Calculated properties

crystal; method; remark; result
BaTe2 (100) covered by Pt (100); r2SCAN+rVV10; this method failed a lab check: work of separation; ideal work of separation (W_sep) 2.20 J m⁻²
R32 Ni3S2(10-11) on Pnma NiGe(011), fit 2; r2SCAN+rVV10; -; "ideal work of separation (W_sep) 1.39 J m⁻²; shortest nearest-neighbour distance across the interface 2.30 Å; work function difference (Ni3S2 minus NiGe) -0.0449 eV"
P63mc MgTe(10-10) on Pnnm In4Te3(100); r2SCAN+rVV10; -; "ideal work of separation (W_sep) 0.444 J m⁻²; shortest nearest-neighbour distance across the interface 2.83 Å; interface dipole 0.547 eV"
I4/mmm In(001) on P21/m ZrTe3(001); r2SCAN+rVV10; -; "ideal work of separation (W_sep) 0.611 J m⁻²; shortest nearest-neighbour distance across the interface 3.13 Å; work function difference (In minus ZrTe3) -0.863 eV"
BaMg2Bi2 (10-11) covered by Ag2O (100); r2SCAN+rVV10; -; "ideal work of separation (W_sep) 1.88 J m⁻²; shortest nearest-neighbour distance across the interface 1.93 Å; interface dipole 0.650 eV"
TiAl (001) covered by Nb2B3 (010); r2SCAN+rVV10; -; "ideal work of separation (W_sep) 4.36 J m⁻²; shortest nearest-neighbour distance across the interface 2.69 Å; work function difference (Nb2B3 minus TiAl) -0.406 eV"
InGa3N4 (010) [wurtzite (11-20)] covered by SiS2 (010); r2SCAN+rVV10; -; "ideal work of separation (W_sep) 0.459 J m⁻²; shortest nearest-neighbour distance across the interface 2.74 Å; interface dipole -0.927 eV"
P42/mnm MgTa2O6(101) on R-3m B(01-12), fit 2; r2SCAN+rVV10; -; "ideal work of separation (W_sep) 2.10 J m⁻²; shortest nearest-neighbour distance across the interface 1.43 Å; interface dipole -1.52 eV"
Ni3S2 (10-11) covered by Al (100); r2SCAN+rVV10; -; "ideal work of separation (W_sep) 1.97 J m⁻²; shortest nearest-neighbour distance across the interface 2.42 Å; work function difference (Al minus Ni3S2) -0.344 eV"
P63/mmc Tl(0001) on I41/a HfGeO4(112); r2SCAN+rVV10; this method failed a lab check: work of separation; ideal work of separation (W_sep) 1.12 J m⁻²
GeAsSe (001) covered by ScAlN2 (010) [wurtzite (10-10)]; r2SCAN+rVV10; -; "ideal work of separation (W_sep) 0.873 J m⁻²; shortest nearest-neighbour distance across the interface 1.91 Å; interface dipole -1.82 eV"
Fm-3m Al(111) on P21/m MoTe2(001); r2SCAN+rVV10; -; "ideal work of separation (W_sep) 0.465 J m⁻²; shortest nearest-neighbour distance across the interface 2.78 Å; work function difference (Al minus MoTe2) -0.599 eV"
I-42d CuAlSe2(101) on Fd-3m Si(100), fit 4; r2SCAN+rVV10; -; "ideal work of separation (W_sep) 1.35 J m⁻²; shortest nearest-neighbour distance across the interface 2.23 Å; interface dipole -0.0403 eV"
MoSSe bilayer; r2SCAN+rVV10; this method failed a lab check: work of separation; work of adhesion (Wad) 0.355 J m⁻²
TiSi (001) covered by NiSi2 (111); r2SCAN+rVV10; -; "ideal work of separation (W_sep) 2.86 J m⁻²; shortest nearest-neighbour distance across the interface 2.36 Å; work function difference (NiSi2 minus TiSi) 0.528 eV"
TiO2 (100) [P42/mnm] covered by La2Hf2O7 (110); r2SCAN+rVV10; -; "ideal work of separation (W_sep) 0.982 J m⁻²; shortest nearest-neighbour distance across the interface 1.80 Å; interface dipole -1.80 eV"
Fm-3m BaF2(110) on F-43m InP(100), fit 4; r2SCAN+rVV10; -; "ideal work of separation (W_sep) 0.408 J m⁻²; shortest nearest-neighbour distance across the interface 2.26 Å; interface dipole -1.76 eV"
WSe2 (0001) covered by Rb2Te (111), fit 2; r2SCAN+rVV10; -; "ideal work of separation (W_sep) 0.220 J m⁻²; shortest nearest-neighbour distance across the interface 3.40 Å; interface dipole -0.891 eV"
F-43m CdTe(110) on Amm2 BaTiO3(010); r2SCAN+rVV10; -; "ideal work of separation (W_sep) 0.401 J m⁻²; shortest nearest-neighbour distance across the interface 2.20 Å; interface dipole 0.477 eV"
MgWO4 (010) covered by cubic GaN (110); r2SCAN+rVV10; -; "ideal work of separation (W_sep) 0.813 J m⁻²; shortest nearest-neighbour distance across the interface 2.02 Å; interface dipole 0.640 eV"
RbLuO2 (0001) covered by YPd3 (111); r2SCAN+rVV10; this method failed a lab check: work of separation; ideal work of separation (W_sep) 0.522 J m⁻²
HfRu (100) covered by ZrN (100), fit 2; r2SCAN+rVV10; -; "ideal work of separation (W_sep) 3.17 J m⁻²; shortest nearest-neighbour distance across the interface 2.33 Å; work function difference (ZrN minus HfRu) -1.84 eV"
NdCd (110) covered by Co2MnSi (110); r2SCAN+rVV10; -; "ideal work of separation (W_sep) 2.58 J m⁻²; shortest nearest-neighbour distance across the interface 2.65 Å; work function difference (Co2MnSi minus NdCd) 1.18 eV"
AgBr (110) covered by Pb3O4 (100), fit 2; r2SCAN+rVV10; -; "ideal work of separation (W_sep) 0.498 J m⁻²; shortest nearest-neighbour distance across the interface 2.23 Å; interface dipole -0.697 eV"
Pbcn BiVO4(010) on R-3m Sb2Te2Se(0001); r2SCAN+rVV10; -; "ideal work of separation (W_sep) 0.322 J m⁻²; shortest nearest-neighbour distance across the interface 3.16 Å; interface dipole 0.338 eV"
RuSi (100) covered by Au (100); r2SCAN+rVV10; this method failed a lab check: work of separation; ideal work of separation (W_sep) 2.72 J m⁻²
I4/mmm BaO2(001) on Pnnm RuP2(101); r2SCAN+rVV10; -; "ideal work of separation (W_sep) 1.02 J m⁻²; shortest nearest-neighbour distance across the interface 1.59 Å; interface dipole -0.647 eV"
ZnAs (100) covered by AlGaN2 (100) [wurtzite (11-20)]; r2SCAN+rVV10; -; "ideal work of separation (W_sep) 1.23 J m⁻²; shortest nearest-neighbour distance across the interface 2.00 Å; interface dipole -0.704 eV"
Cu2CdSiSe4 (010) covered by Au (111); r2SCAN+rVV10; this method failed a lab check: work of separation; ideal work of separation (W_sep) 0.870 J m⁻²
Pd (111) covered by LaCu2 (0001); r2SCAN+rVV10; -; "ideal work of separation (W_sep) 3.83 J m⁻²; shortest nearest-neighbour distance across the interface 2.50 Å; work function difference (LaCu2 minus Pd) -2.51 eV"
InS (010) covered by LaCuO2 (01-12); r2SCAN+rVV10; -; "ideal work of separation (W_sep) 0.949 J m⁻²; shortest nearest-neighbour distance across the interface 2.14 Å; interface dipole -1.93 eV"
NaCl (100) covered by BaO (100); r2SCAN+rVV10; -; "ideal work of separation (W_sep) 0.571 J m⁻²; shortest nearest-neighbour distance across the interface 2.78 Å; interface dipole -1.36 eV"